Simulation summary

- Si(111) covered with hydrogen except at the reacting site, band of the symmetric Si-Cl stretch of Cl bonded to Si (mixed with the Si-Si stretch of SiH bonded to two Cl and Si; one mode per cell) at the reacting site after the step SiH2Cl2(g) → SiHCl2* + H* (at two neighbouring top atoms (bare Si and bare Si)), 1.2 nm² cell: rev-vdW-DF2 (remark: the product may have lower forms) band position (harmonic approximation) 517 1/cm